Computed values

We ran r²SCAN on BaMgAl (P4/nmm, no. 129) and found that its volume per atom is 32.5 Å3/atom.
When yttrium disulfide (P-1, no. 2) is calculated with GGA-PBEsol, the volume per atom is 22.1 Å3/atom.
We ran r²SCAN on Pt2Pd10AsP (I4/mmm, no. 139) and found that its volume per atom is 15.4 Å3/atom.
When ordered Hf0.25Zr1.75N (P3m1, no. 156) is calculated with PET-OMAD-S (machine-learned potential), the volume per atom is 15.8 Å3/atom.
When Cd4ZnSe2S3 (P1) is calculated with HSE, the volume per atom is 25.6 Å3/atom.
When Si6Ge5C (P31m, no. 157) is calculated with DFT-LDA, the volume per atom is 18.7 Å3/atom.
When KHg4Bi3 (P4/mmm) is calculated with SevenNet-l3i5 (machine-learned potential), the volume per atom is 34.2 Å3/atom.
We ran MACE-MPA-0 (machine-learned potential) on NiAuTe4 (P2/m, no. 10) and found that its volume per atom is 26.6 Å3/atom.